Calculated properties

* C4H4Li2O6 (space group No. 14): r2SCAN+rVV10 shifted to the HSE06 gap onset of direct absorption at 1 per μm 5.98 eV, theoretical onset above band gap 0.27 eV, onset of direct absorption at 10 per μm 7.16 eV, direct absorption at 589 nm 0.00 per μm, efficiency of an ideal solar cell 0.5 μm thick by direct absorption 0.0 %
* Rb2CdH4 (space group No. 62): r2SCAN shifted to the HSE06 gap onset of direct absorption at 1 per μm 5.05 eV, theoretical onset above band gap 0.18 eV, onset of direct absorption at 10 per μm 5.25 eV, direct absorption at 589 nm 0.00 per μm, efficiency of an ideal solar cell 0.5 μm thick by direct absorption 0.0 %